Calculated properties

Formula	Symmetry	System	Functional	Atomic volume [Å³ per atom]
Zr$_{5}$SiN$_{8}$	R$\bar{3}$m	-	HSE06 hybrid DFT	12.6
InZnAgAu	F$\bar{4}$3m	-	GGA-PBEsol	17.3
Ga$_{2}$Cu$_{2}$Se$_{3}$S	C2	-	r2SCAN meta-GGA	21.0
Al$_{3}$Co$_{4}$Ge	P4/mmm	(001) in-plane biaxial strain of -1%	r2SCAN meta-GGA	11.3
ZnHfN2	R-3m	-	GGA-PBEsol	13.6
MoHfTaS$_{6}$	P3m1	-	rVV10	20.2
Sc2NiSb	Amm2	-	r2SCAN-L	20.1
Mg2ScTaO6	R3	-	GGA-PBEsol	10.9